Computed values

Q: What does ωB97M-V/SMD//B3LYP-D4 give for the first intermediate of Si–Ge bond scission in Si(OH)3-Ge(SiH3)3 (SiGe cluster model) by aqueous HF2⁻ (3 further explicit waters, etchant at 1 mol/L, associative path; at this point: adduct)?
A: The Si-Ge Wiberg bond order (bond to the leaving group) is 0.81, the intrinsic atomic orbital charge on the central Si is 1.63 e, the intrinsic atomic orbital charge on the leaving Ge is -0.39 e and the Si-F Wiberg bond order (new bond) is 0.46.